Computed values

| Compound | Space group | Case | Theory | Remark | Result |
|---|---|---|---|---|---|
| wurtzite AlN | P6_3mc | S-vacancy pair (S(N)–v(Al)), charge +1, spin 3/2, about Cs symmetry, nucleus: Al with 4 N at 1.88 to 1.89 Å, 1.88 Å from the atom with the most spin, mean of 2 alike, the higher in isotropic coupling's size of 2 such | PBEsol on HSE06 geometries | the ground state is unsure; the isotropic part lacks core polarization | isotropic ²⁷Al hyperfine coupling a -8.45 MHz; axial ²⁷Al hyperfine coupling b (A∥ = a + 2b) 0.30 MHz |
| an extra N atom in amorphous Ta4N | - | in one cell, at the highest saddle of the easiest endless path, with nearby atoms Ta 1.96, Ta 2.00, Ta 2.20, Ta 2.26, Ta 2.31 Å away, without zero-point energy | PBEsol on rescaled r2SCAN geometries | not checked against measurements; exchange with the host's own atoms wasn't searched, and may be easier; for H in metallic glasses such barriers are mostly above the measured ones; a learned potential made the glass | activation energy of permeation (per atom, from N2 gas) -1.04 eV; activation energy of diffusion 1.89 eV |
| a-InZnO (In:Zn = 1:2) | - | Zn atom (bonded to 3 O; to 4 O without the defect; 2.04 Å from the defect) at an O vacancy (charge 0; the missing O was bonded to 5 Zn; nearest metals Zn at 1.7 Å, Zn at 1.8 Å, Zn at 2.0 Å, Zn at 2.1 Å and Zn at 2.5 Å) | r2SCAN meta-GGA | such values missed their lab check; a learned potential made the glass; it may ionize in a larger cell | quadrupole coupling C_Q of ⁶⁷Zn 28.2 MHz; field-gradient asymmetry η 0.58 |
| polar orthorhombic (Pca21) Hf0.5Zr0.5O2 with Ba on 3.12% of the cation sites and compensating vacancies on 1.56% of the O sites | - | (001) film at +3% biaxial strain, one quasi-random Zr16Hf15BaO63 cell, lowest unconstrained path found for polarization reversal in 32 formula units | r2SCAN+rVV10 | not checked against measurements | switching barrier 38.1 meV per formula unit |
| H2/Si-terminated Mo3Si(110) with an H precoverage of 17.7 nm⁻² | - | 1.35 nm² cell | rev-vdW-DF2 | this method missed its lab check on clean surfaces; an adsorbed state may be short-lived; the search may have missed a lower arrangement of the layer | adsorption energy (negative if bound) -0.22 eV; change in adsorption energy from the clean surface (positive if weaker) 0.16 eV |
| Sc-V co-doped m-Hf0.5Zr0.5O2 (P21/c), 9.38 cat% Sc and 9.38 cat% V | - | stress-free, one quasi-random Hf13Zr13Sc3V3O64 cell | DFT (PBEsol) | not checked against measurements | mean optical permittivity 5.50 |
| hydroxylated wurtzite ZnO(0001) with a bridging OH density of 5.6 × 10¹⁴ cm⁻² | - | surface O atom (bonded to H and 2 Zn; accepting an H bond from O; 0.3 Å above the adsorbate-free surface's top heavy atom) beside intact adsorbed SiH2Cl2, coverage 0.92 per nm² | r2SCAN ΔSCF on r2SCAN+rVV10 geometries | its lab check passed, but had no case like this; the slab has an unscreened polarization field; the slab's own field lowers the top's lines by roughly 0.2 eV against the substrate's; at best metastable, as a reacted form is lower; a bond of the surface opens | core-level O 1s binding energy (from the vacuum level of the adsorbate-free surface, calibrated to one measured line) 534.49 eV; core-level O 1s binding-energy shift (relative to the substrate's own line) 1.22 eV; initial-state part of the O 1s shift (relative to the substrate's own line) 0.12 eV |
| Si dangling bond bonded to three C atoms near the interface between nitrided SiO2 and the polar faces of 4H-SiC | - | 0.7 Å into the 4H-SiC from interface 1, the Si face, (0001), of 4H-SiC against nitrided SiO2, total charge -1, reaction: Si-H → bare Si + H in a nearby bond | HSE06 hybrid DFT | one path at one site in one model; this method missed its lab check | energy of the transition state relative to the neutral passivated site alone and an electron at the conduction edge of 4H-SiC 4.33 eV; energy of the final state relative to the neutral passivated site alone and an electron at the conduction edge of 4H-SiC 4.29 eV |
| fluorinated anatase TiO2(101), with 5.2 terminal F and 5.2 bridging F per nm² | - | etch step *TiF2 + *O + HF(g) + H2O(g) → *TiF2-F + *O-H + H2O(g), where F is shared with Ti (HF splitting its H-F bond over TiF2 and O, with H2O as the proton's relay), 1.16 nm² cell | rev-vdW-DF2//r2SCAN+rVV10 | not checked against measurements; a higher saddle may lie on the way; the product is barely a minimum; the saddle covers only a later part of the step; the saddle covers only part of the step | reverse barrier (from the adsorbed products) 0.04 eV |
| amorphous In-Ga-Zn oxide (In:Ga:Zn = 3:2:1) | - | defect-free, quenched sample 6 | HSE06 ΔSCF on r2SCAN geometries | such values missed their lab check; a learned potential made the glass | change in the mean binding-energy difference O 1s less In 3d (relative to crystalline In2O3) 0.06 eV; change in the mean binding-energy difference O 1s less Ga 2p (relative to crystalline β-Ga2O3) -0.40 eV; change in the mean binding-energy difference O 1s less Zn 2p (relative to crystalline ZnO) -0.38 eV |
| amorphous In-Ga-Zn oxide (In:Ga:Zn = 1:4:1) | - | O atom (neighbours Ga at 1.89 Å (which has 4 O), Ga at 1.96 Å (4 O), Ga at 1.98 Å (4 O), Zn at 2.19 Å (4 O); 3.83 Å from the defect) at an O vacancy (charge +2; the missing O was bonded to 3 Ga; nearest metals Ga at 2.4 Å, Ga at 2.8 Å, Ga at 2.9 Å, Ga at 3.2 Å and Ga at 3.3 Å), 1 eV broadening, energy scale calibrated to ZnO's measured peak | r2SCAN with a full core hole | not checked against measurements; a learned potential made the glass; includes a lasting rearrangement of the glass | peak cross-section of the O K-edge absorption (1st of 2 peaks) 1.54 Mb; peak cross-section of the O K-edge absorption (2nd of 2 peaks) 0.96 Mb |
| monoclinic ZrO2 | P2_1/c | Ca-vacancy pair (Ca(Zr)–v(O)), in its lowest form at each charge | r2SCAN meta-GGA | not checked against measurements | lowest principal value of the elastic dipole (positive if it expands the crystal) (charge 0) 5.0 eV; middle principal value of the elastic dipole (positive if it expands the crystal) (charge 0) 6.2 eV; highest principal value of the elastic dipole (positive if it expands the crystal) (charge 0) 6.9 eV |
| reaction NiH(tmeda)Cl* → Ni(tmeda)Cl* + H* on Al-terminated Ni2Al3(10-11) | - | tmeda: tetramethylethylenediamine | RPBE//rev-vdW-DF2 | - | activation barrier from the adsorbed reactant 0.48 eV |
| hexagonal Al1 N1 Ti2 | P6_3/mmc | interstitial Cl (Cl(i)) diffusion | RPBE on rescaled r2SCAN geometries | not checked against measurements | migration barrier for diffusion within the (001) plane (without zero-point energy) 1.34 eV; migration barrier for diffusion within the (001) plane (with zero-point energy from r2SCAN) 1.32 eV |
| SiH3Cl/Si-terminated NbSi2(10-12) with an Cl precoverage of 9.1 nm⁻² | - | 1.53 nm² cell | rev-vdW-DF2 | this method missed its lab check on clean surfaces; the surface itself rearranges; the layer rearranges into a lower form than its reference; an adsorbed state may be short-lived; the layer has a lower arrangement that the search missed; the search may have missed a lower arrangement of the layer; may include a further rebuilding of the surface; it binds differently on the clean surface | change in adsorption energy from the clean surface (positive if weaker) 0.71 eV |
| diamond cubic Si | Fd-3m | Ga-Cr pair (Ga(Si)–Cr(i)), charge +1, spin 2, about Cs symmetry, nucleus: Si with 3 Si at 2.34 to 2.39 Å, 1 Ga at 2.45 Å and 1 Cr at 2.76 Å, 2.76 Å from the atom with the most spin | PBEsol on HSE06 geometries | the isotropic part lacks core polarization | isotropic ²⁹Si hyperfine coupling a -1.49 MHz; axial ²⁹Si hyperfine coupling b (A∥ = a + 2b) -2.51 MHz |
| MgF2(110) | - | reaction Mg(C2H5)* + F* + C2H6(g) → Mg(C2H5)2* + HF(g) at a top Mg atom (originally bonded to 5 F), 1.58 nm² cell | HSE06-D3(BJ)//r2SCAN+rVV10 | not checked against measurements | reaction energy of the ligand's uptake 3.69 eV |
| free-standing 6-cation-layer (10-11) slab of hexagonal P-3m1 La2O3 | - | indexed on a 3.9 × 3.9 × 6.1 Å cell, 2×1 cell, with 3 HF taken up on each face per 55 Å² cell | LDA on r2SCAN+rVV10 geometries | not checked against measurements; sensitive to the arrangement of H | magnitude of the difference between its faces' vacuum levels 0.01 eV |
| wurtzite GaN | P6_3mc | B-vacancy pair (B(Ga)–v(N)), net spin 0 μB at charge +3 and 1 μB at charge +2 | DD-r2SCAN | one charge is never the lowest (negative U); such values missed their lab check | vertical emission energy if radiative (electron capture at charge +3) 1.54 eV; vertical photoionization energy (electron release from charge +2) 3.60 eV; vertical emission energy if radiative (hole capture at charge +2) 0.09 eV; vertical photoionization energy (hole release from charge +3) 2.15 eV |
| Si0.5Ge0.5(100), with OH on each dimer's Si and H on its Ge, on alternate sides of the row | - | etch step (*GeH)(*Si)2Si(OH) + H2O(g) + H2O(g) → (*Si)2Si(OH)2 + *GeH2 + H2O(g) (H2O breaking the Si-Ge dimer bond, with a second H2O as the proton's relay), at the Si that starts bonded to O at 1.66, Si at 2.35, Si at 2.36 and Ge at 2.47 Å, whose 2.47 Å bond breaks, 1.22 nm² cell | transition-state theory on HSE06-D3(BJ)//r2SCAN+rVV10 | r2SCAN+rVV10 missed its lab check on barriers; one random arrangement of the alloy | log10 of the rate constant of crossing the barrier in s⁻¹ (from the adsorbed state, 25 °C) -8.0; log10 of the rate constant of crossing the barrier in s⁻¹ (from the adsorbed state, 250 °C) 0.1; log10 of the rate constant of crossing the barrier in s⁻¹ (from the adsorbed state, 600 °C) 4.3 |
| a-InZnO (In:Zn = 1:1) | - | Zn atom (bonded to 4 O; 3.26 Å from the defect) at interstitial H (charge -1; as a hydroxyl; nearest metals In at 2.2 Å, Zn at 2.3 Å, Zn at 2.3 Å, Zn at 2.5 Å and Zn at 2.8 Å) | HSE06 on r2SCAN geometries | such values missed their lab check; a learned potential made the glass; it may ionize in a larger cell; metals trap two of the electrons, and in HSE06 such forms are almost never as stable as charge +1 | quadrupole coupling C_Q of ⁶⁷Zn 22.5 MHz |
| non-crystalline Si3N4 with surface concentrations [NH2] = 4.3 nm⁻² and [NH] = 4.3 nm⁻² | - | etch step (*N)2Si(OH)2 + H2O(g) → (*N)Si(OH)3 + *NH (H2O breaking the Si-N back bond, with a neighbouring group of the surface as the proton's relay; once the site has reacted with 1 H2O), at the Si that starts bonded to O at 1.65, O at 1.66, N at 1.74 and N at 1.74 Å, whose 1.74 Å bond breaks, 1.16 nm² cell | RPBE//r2SCAN+rVV10 | not checked against measurements; one patch of a glass that a learned potential made; one site of one small amorphous model; the surface is metastable, as it has a lower form | adsorption energy before reaction (negative if bound) -0.19 eV; reaction energy (from the separated reactants to the product, at the best site found) -1.17 eV |
| HfO2 on InGaZnO4 (both amorphous) | - | O atom (bonded to 4 Hf at 2.11 to 2.36 Å; 2.7 Å from the defect's centre; 3.4 Å into the amorphous HfO2 from the interface) at an O vacancy (charge +2; 1.9 Å into the amorphous HfO2 from the interface) in a stack | PBEsol ΔSCF on HSE06 geometries | atoms' shifts narrowly missed their lab check; one small model of the interface; includes a wider rearrangement of the stack; atoms move off their sites; the defect has rebonded away from its first site | core-level O 1s binding-energy shift (relative to the mean line inside the amorphous HfO2 without the defect) 0.13 eV; initial-state part of the O 1s shift (relative to the mean line inside the amorphous HfO2 without the defect) 0.22 eV; final-state (screening) part of the O 1s shift (relative to the mean line inside the amorphous HfO2 without the defect) -0.09 eV |
| amorphous In-Ga oxide (In:Ga = 1:1) | - | O atom (neighbours Ga at 1.86 Å (which has 5 O), In at 2.07 Å (4 O), In at 2.16 Å (5 O); 2.78 Å from the defect) at an O vacancy (charge 0; the missing O was bonded to 3 In and 1 Ga; nearest metals Ga at 1.6 Å, In at 2.1 Å, In at 2.3 Å, In at 2.6 Å and In at 3.2 Å) | r2SCAN ΔSCF | not checked against measurements; a learned potential made the glass | core-level O 1s binding-energy shift (relative to its element's mean in the defect-free film) -0.15 eV |
| MFM capacitor at 0 V (ferroelectric: tetragonal P4mm BaTiO3 (001), both electrodes: Pt (001)) | - | 17 cation planes thick, ending in BaO, at -3% biaxial strain, fcc Pt strained to fit the film, abrupt single-domain model | RPBE on r2SCAN+rVV10 geometries | the same calculation in r2SCAN+rVV10 missed its lab check; includes any change in the interface's bonding | change in the electron barrier on polarization switching (pointing away from the electrode minus toward it) -0.26 eV |
| an O vacancy with added S near the interface of amorphous SiO2 on amorphous InGaZnO4 | - | 0.7 Å into the amorphous InGaZnO4 from interface 2 | HISS | one site in one model; a metastable level in HSE06; the same calculation in HSE06 missed its lab check | transition level above valence band of amorphous InGaZnO4 (+1/0) 1.64 eV |
| hydroxylated Al2O3(0001) of the α phase, with 15.3 bridging OH groups per nm² | - | reaction O-SiH2(NEt2)* + H2O → O-SiH2(OH)* + HNEt2 (co-reactant's ligand exchange; following O-H* + SiH2(NEt2)2 → O-SiH2(NEt2)* + HNEt2; the grafted Si is bonded to one O of the surface), 1.37 nm² cell | HSE06-D3(BJ)//r2SCAN+rVV10 | r2SCAN+rVV10 missed its lab check on barriers; a higher saddle may lie on the way | activation barrier (from the adsorbed state) 1.86 eV; transition-state energy (relative to the separated reactants) 1.22 eV; reverse barrier (from the adsorbed products) 2.12 eV |
| cubic S1 Zn1 | F-43m | oxygen on the sulfur site at the undissociated screw dislocation, Burgers vector 1/2⟨110⟩, line along ⟨110⟩, core structure: shuffle set, in the middle of a six-membered ring, one defect per 15.2 Å of line | r2SCAN meta-GGA | not checked against measurements | transition level above the bulk valence band (0/-2, at the core) 2.40 eV |
| reaction Ru(C6H6)(chd)* → Ru(chd)* + C6H6* on Ru(10-15) precovered with 5.9 NH per nm² | - | 1.69 nm² cell, chd: 1,3-cyclohexadiene | harmonic transition-state theory on rev-vdW-DF2 | this method missed its lab check on clean surfaces' barriers; the layer rearranges into a higher form than its reference, and a lower one may exist; the search may have missed a lower arrangement of the layer; may be too fast, as any rise to the separated fragments isn't counted | log10 of the forward rate constant in s⁻¹ (200 °C) 8.2; log10 of the forward rate constant in s⁻¹ (300 °C) 9.1; log10 of the forward rate constant in s⁻¹ (400 °C) 9.8; log10 of the reaction probability per collision from the gas (300 °C, if the layer doesn't block it) 0.0 |
| amorphous indium gallium zinc oxide with an atomic ratio of In:Ga:Zn = 1:1:2 | - | O atom (neighbours Zn at 1.96 Å (which has 3 O), Zn at 2.02 Å (4 O), In at 2.19 Å (6 O), Ga at 2.23 Å (6 O), In at 2.37 Å (4 O); 3.15 Å from the defect) at an O vacancy with one H 3.1 Å away (charge 0; as H on metal; the missing O was bonded to 2 Ga and 1 Zn; the metals nearest to the vacant site are In at 1.9 Å, Zn at 2.2 Å, Ga at 2.7 Å, In at 3.0 Å and Ga at 3.1 Å) | HSE06 on r2SCAN geometries | a learned potential made the glass; it may ionize in a larger cell; this form is never the stable one in HSE06 | net s spin on the atom (in its PAW sphere) 0.012 electrons; net p spin on the atom (in its PAW sphere) 0.091 electrons |
| otherwise H-covered 4H-SiC(11-20) | - | reaction H(g) + CH3* → CH4(g) (abstraction by a radical) at a surface Si atom, a neighbouring C bears H, 1.07 nm² cell | HSE06-D3(BJ)//r2SCAN+rVV10 with a ωB97M-V cluster correction | r2SCAN+rVV10 missed its lab check on barriers | activation barrier (from the adsorbed state) 1.08 eV; transition-state energy (relative to the separated reactants) 1.11 eV; reverse barrier (from the adsorbed products) 2.03 eV; overall barrier (largest rise from any state to a later one, desorption included) 1.11 eV |
| Cu(111)/wz-Ga0.67Sc0.33N(0001)/Cu(111) heterostructure under short-circuit conditions | - | 8 cation planes thick, ordered alloy with zigzag chains of the rarer cation, fcc Cu strained to fit the film, abrupt single-domain model | LDA on r2SCAN+rVV10 geometries | the same calculation in HSE06 missed its lab check | electron barrier (interface that the polarization points away from) 1.62 eV; electron barrier (interface that the polarization points toward) 1.60 eV; hole barrier (interface that the polarization points away from) 1.47 eV; hole barrier (interface that the polarization points toward) 1.49 eV |